Task: estimate the DFT (LDA) result for monoclinic CoPdTe4 in #10.
Answer: mean density of states in a window of roughly ±0.4 eV centred on EF 0.448 states/eV per atom

Q: What does DFT-r2SCAN give for trigonal HfZr3Mn8 in #156 (remark: doubtful: it includes the strain energy of another functional's geometry)?
A: The ΔHf is 0.02 eV/atom.

Q: What does DFT-PBE give for rhombohedral Ga5AlSiAs5 in #146 (pair in the close arrangement)?
A: The pair association energy (negative favors association) is -0.147 eV.

Task: estimate the SCAN result for yttrium at the calcium position (YCa) in infinite-layer CaCuO2 (site fraction 1/8).
Answer: mean density of states in a window of roughly ±0.4 eV centred on EF 0.167 states/eV per atom